Computed values

alpha-alumina [R3̄c, rhombohedral], Ca–F defect pair (CaAl–FO), charge +2, spin 1, about C1 symmetry, nucleus: F with 2 Al at 1.84 to 2.01 Å and 1 Ca at 2.10 Å, part of the defect, 5.7 Å from the atom with the most spin by PBEsol on HSE06 geometries (remark: in a test radical the isotropic part was over 25% off the all-electron value) -> a_iso(¹⁹F) -0.71 MHz, anisotropic ¹⁹F hyperfine constant b (A∥ = a + 2b) 0.53 MHz